## Pb₂YSbO₆ [No. 146]
G0W0@r2SCAN (with r2SCAN's spin-orbit coupling added) results
calculated spin-orbit-corrected G0W0 minimum direct gap: 4.25 eV
calculated energy of the minimum direct gap above E_g in G₀W₀ with SO coupling: 0.00 eV

## LiSbO2 [C2/c]
G0W0@r2SCAN (with r2SCAN's spin-orbit coupling added) results
calculated spin-orbit-corrected G0W0 minimum direct gap: 3.74 eV
calculated energy of the minimum direct gap above E_g in G₀W₀ with SO coupling: 0.17 eV